HSE06 gives Ca2Pt7ZnP3 in I-4m2 a density of electronic states g(E) within roughly 0.4 eV on either side of the Fermi level of 0.235 states/eV per atom.
OFR2 gives TaIrGe in Pnma a density of electronic states g(E) within roughly 0.4 eV on either side of the Fermi level of 0.351 states/eV per atom.
HSE06 predicts that substitutional silver on the nickel site (AgNi) (site 3 of 5) in Ni12ZnSb3 in P4/mmm (8.33% Ag substitution) has a density of electronic states g(E) within roughly 0.4 eV on either side of the Fermi level of 0.405 states/eV per atom.
r²SCAN gives Ta substituting for Sc (14-fold site) in Mg5Sc3 in Cmmm (1 in 12) a density of electronic states g(E) within roughly 0.4 eV on either side of the Fermi level of 0.765 states/eV per atom.
GGA-PBEsol predicts that substitutional tungsten on the titanium site (WTi) in TiNb2Pt in P42/mmc (sublattice concentration 1/8) has a density of electronic states g(E) within roughly 0.4 eV on either side of the Fermi level of 0.914 states/eV per atom.
GGA-PBEsol gives substitutional rubidium on the barium site (RbBa) in ordered Ba0.5Sr0.5Ge in Pmc21 (sublattice concentration 1/8) a density of electronic states g(E) within roughly 0.4 eV on either side of the Fermi level of 0.427 states/eV per atom.
r2SCAN+rVV10 gives substitutional copper on the aluminum site (CuAl) (6-fold site) in delta-Al3Ni2 in P-3m1 (sublattice concentration 1/18) a density of electronic states g(E) within roughly 0.4 eV on either side of the Fermi level of 0.316 states/eV per atom.
optB88-vdW gives substitutional palladium on the platinum site (Pd_Pt) in Hf2V3Pt in R-3m (sublattice concentration 1/4) a density of electronic states g(E) within roughly 0.4 eV on either side of the Fermi level of 0.960 states/eV per atom.
LDA gives a neutral vanadium-on-gallium antisite in V2FeGa in Ama2 (32 atoms per supercell) a density of electronic states g(E) within roughly 0.4 eV on either side of the Fermi level of 0.822 states/eV per atom.
GGA-PBEsol predicts that a neutral vacancy on the zirconium sublattice (VZr) in ZrNi5Al4 in P4/mmm (40 atoms per supercell) has a density of electronic states g(E) within roughly 0.4 eV on either side of the Fermi level of 0.528 states/eV per atom.
r2SCAN+D3(BJ) gives Sn2Se3Te in Cc a density of electronic states g(E) within roughly 0.4 eV on either side of the Fermi level of 0.313 states/eV per atom.
r²SCAN predicts that a neutral Pt vacancy (next to 4 Fe, 4 Ni and 4 Pt) in Fe2CoPt3Ni2 in Pmmm (32-atom cell) has a density of electronic states g(E) within roughly 0.4 eV on either side of the Fermi level of 0.506 states/eV per atom, a spin polarization near E_F of -44.30 %, a total spin magnetic moment of the cell of 43.74 Bohr magnetons and a maximum site-projected spin moment of 3.376 Bohr magnetons.
r2SCAN+rVV10 gives Ti2Rh in I4/mmm a density of electronic states g(E) within roughly 0.4 eV on either side of the Fermi level of 0.547 states/eV per atom.
r²SCAN predicts that YCu4AlGa in I-4m2 has a density of electronic states g(E) within roughly 0.4 eV on either side of the Fermi level of 0.330 states/eV per atom and a mixing energy relative to YCu4Al2 and YCu4Ga2 in the I4/mmm structure of -6.255 meV/atom.
LDA predicts that Pt substituting for Au (site 3 of 4) in Pd3Au7 in C2/m (7.14% Pt) has a density of electronic states g(E) within roughly 0.4 eV on either side of the Fermi level of 0.496 states/eV per atom.
GGA-PBEsol predicts that PdCo3SiGe3 in Cm has a density of electronic states g(E) within roughly 0.4 eV on either side of the Fermi level of 0.576 states/eV per atom.
r²SCAN gives HfPtPd2 in P4/mmm a density of electronic states g(E) within roughly 0.4 eV on either side of the Fermi level of 0.293 states/eV per atom.
r2SCAN+rVV10 predicts that substitutional calcium on the indium site (CaIn) in Bi2Te3-type indium(III) telluride (sublattice concentration 1/14) (remark: doubtful: the cells may differ in a second way, such as a distortion that only some of them made, so their differences needn't come from the stated change) has a density of electronic states g(E) within roughly 0.4 eV on either side of the Fermi level of 0.365 states/eV per atom.
HSE06 predicts that Ca2TaPt3Ge4 in C222 has a density of electronic states g(E) within roughly 0.4 eV on either side of the Fermi level of 0.302 states/eV per atom.
vdW-DF2 gives substitutional tantalum on the niobium site (TaNb) (site 3 of 4) in Nb4IrPd3Si4 in Pm (sublattice concentration 1/8) a density of electronic states g(E) within roughly 0.4 eV on either side of the Fermi level of 0.530 states/eV per atom.
TM predicts that Ta2NbVW2Mo2 in Cmcm has a density of electronic states g(E) within roughly 0.4 eV on either side of the Fermi level of 0.790 states/eV per atom.
r²SCAN predicts that Mn2Rh3Sb in P-3m1 has a density of electronic states g(E) within roughly 0.4 eV on either side of the Fermi level of 0.308 states/eV per atom, a spin polarization near E_F of 42.41 % and a maximum site-projected spin moment of 3.982 Bohr magnetons.
GGA-PBEsol gives a neutral tin-on-aluminum antisite (SnAl) in BaAl2Sn2 in I4/mmm (25 atoms per supercell) a density of electronic states g(E) within roughly 0.4 eV on either side of the Fermi level of 0.377 states/eV per atom.
r²SCAN gives substitutional barium on the strontium site (BaSr) in SrCa2Zn2 in C2/m (sublattice concentration 1/5) a density of electronic states g(E) within roughly 0.4 eV on either side of the Fermi level of 0.808 states/eV per atom.
LDA gives substitutional cadmium on the gallium site (CdGa) in Zr5Co2Ga in I4/mcm (sublattice concentration 1/4) a density of electronic states g(E) within roughly 0.4 eV on either side of the Fermi level of 1.224 states/eV per atom.
HSE06 gives a neutral native iridium interstitial (Ir_i) in LaZr2Ir2 in I4/mmm (25 atoms per supercell) a density of electronic states g(E) within roughly 0.4 eV on either side of the Fermi level of 0.563 states/eV per atom.
vdW-DF3-opt1 predicts that CaF2-type platinum dialuminide has a density of electronic states g(E) within roughly 0.4 eV on either side of the Fermi level of 0.388 states/eV per atom.
optB88-vdW predicts that ScPd5Te in P4/mmm has a density of electronic states g(E) within roughly 0.4 eV on either side of the Fermi level of 0.438 states/eV per atom.
GGA-PBEsol gives substitutional sodium on the calcium site (NaCa) in Ca2Zn3 in P4/mbm (sublattice concentration 1/12) a density of electronic states g(E) within roughly 0.4 eV on either side of the Fermi level of 0.559 states/eV per atom.
GGA-PBEsol predicts that Co4Ni2Pt3Cu in Cm has a density of electronic states g(E) within roughly 0.4 eV on either side of the Fermi level of 1.103 states/eV per atom, a spin polarization near E_F of -55.79 %, a maximum site-projected spin moment of 1.858 Bohr magnetons and a mixing energy relative to Co4Ni5Cu and Co4Pt5Cu in the Cm structure of -30.62 meV/atom.
HSE06 gives BaFeSi3 in I4mm a density of electronic states g(E) within roughly 0.4 eV on either side of the Fermi level of 0.538 states/eV per atom.
r²SCAN gives a neutral Li vacancy in LiZr3 in I4/mmm (32-atom cell) a density of electronic states g(E) within roughly 0.4 eV on either side of the Fermi level of 1.071 states/eV per atom.